[HSE06] trigonal Pd₆La₂B (#164): calculated energy gap = 0.00 eV
[HSE06] monoclinic AlAg₂ (#11), (010) facet, 10.4 Å film: E_vac − E_F = 4.05 eV
[LDA] monoclinic K₂N₂Cl (#12), (010) facet, 12.6 Å film: density of states within about 0.2 eV of the Fermi energy = 0.561 states/eV per atom
[r2SCAN] hexagonal Cd₃Gd (#194), (101̄0) facet, 11.4 Å film: E_vac − E_F = 3.37 eV
[MS0] tetragonal Al₄Ni₂CoTi (#123), neutral H interstitial (Hᵢ), 32-atom cell, from the pure elements (remark: doubtful: it includes the strain energy of another functional's geometry): energy of formation = 0.14 eV
[LDA] monoclinic AlWMoNb₃ (#8): density of states within about 0.4 eV of the Fermi energy = 0.870 states/eV per atom
[LDA] cubic Sr₈N₄O (#216), (001) facet, 10.8 Å film (remark: doubtful: it includes the strain energy of another functional's geometry): γ_surf = 0.51 J/m²
[TM] trigonal CeH₂P₂O₆ (#164), two-dimensional crystal, 1 layer (remark: doubtful: it includes the strain energy of another functional's geometry): E_f = -2.11 eV per atom
[r2SCAN] Mg4Zn4S7Se (P3m1), neutral Zn vacancy (site 2 of 4), 48-atom cell: net spin magnetization integrated over the cell = 1.999 Bohr magnetons, largest on-site spin moment = 0.345 Bohr magnetons
[PBEsol] B2 AlPt (#221): optical constant k at λ = 193 nm = 1.712
[PET-OMat-S (machine-learned potential)] tetragonal Ni₂V₅Ta (#115): shear modulus (VRH average) = 91.94 GPa, Hill-averaged Young's modulus = 236.1 GPa, maximum zone-centre phonon frequency ω_max of the modelled cell = 357.8 cm⁻¹, ΔH_mix relative to Ta₃Ni (Pm3̄n) and V₃Ni (Pm3̄n) = 24.09 meV per atom, Poisson's ratio (Voigt–Reuss–Hill average) = 0.284, polycrystalline longitudinal sound velocity = 5.947 km/s
[LDA] orthorhombic Sn₂Ni₃Sb (#63), (100) facet, 17.7 Å film (remark: doubtful: it includes the strain energy of another functional's geometry): γ_surf = 1.50 J/m²